DFT results

With DFT (r2SCAN), we obtain for Ca2Sn3O8 in P63mc an electron mass (in the ab plane) of 0.33 m_e and an electron mass (along c) of 0.48 m_e.
Calculations on CsLiGa2H8 in R-3 with DFT (r2SCAN) yield an electron mass (in the ab plane) of 0.59 m_e and an electron mass (along c) of 0.66 m_e.
With r2SCAN+rVV10, we obtain for C3H5CdCl3N2 in C2/c an electron mass (along b) of 2.2 m_e, an electron mass (at 18° from c) of 15 m_e and an electron mass (at 18° from the normal to the bc plane) of 35 m_e.
With DFT (r2SCAN), we obtain for ErWO4Br in P-1 an electron mass (at 24° from b) of 1.4 m_e, an electron mass (at 22° from the normal to the bc plane) of 1.8 m_e and an electron mass (at 15° from [011]) of 2.3 m_e.
Calculations on C18H14ClNO2 in P21 with r2SCAN+rVV10 yield an electron mass (along b) of 26 m_e.
Calculations on CsPbI2Br in I4/mcm with r2SCAN+rVV10 yield an electron mass (in the ab plane) of 0.28 m_e and an electron mass (along c) of 0.29 m_e.
With DFT (r2SCAN), we obtain for BaLa2(TeO6)(O2) in P-1 an electron mass (at 11° from [1−10]) of 0.62 m_e, an electron mass (at 2° from [11−1]) of 0.70 m_e and an electron mass (at 12° from [011]) of 0.92 m_e.
Calculations on GaAl3O6 in P-1 with DFT (r2SCAN) yield an electron mass (at 15° from a) of 0.36 m_e, an electron mass (at 18° from the normal to the ac plane) of 0.39 m_e and an electron mass (at 31° from c) of 0.40 m_e.
Calculations on NaBa2YTe4 in P2/m with r2SCAN+rVV10 yield an electron mass (along b) of 0.27 m_e, an electron mass (along [101]) of 0.30 m_e and an electron mass (along [10−1]) of 3.4 m_e.
With DFT (r2SCAN), we obtain for double perovskite strontium yttrium ruthenate an electron mass (along b) of 0.63 m_e and an electron mass (along a) of 0.77 m_e.
With DFT (r2SCAN), we obtain for MgMn2S4 in P2/m an electron mass (along b) of 0.87 m_e and an electron mass (along [10−1]) of 4.2 m_e.
With r2SCAN+rVV10, we obtain for RbLi2RuCl8 in P-1 an electron mass (along [1−11]) of 24 m_e.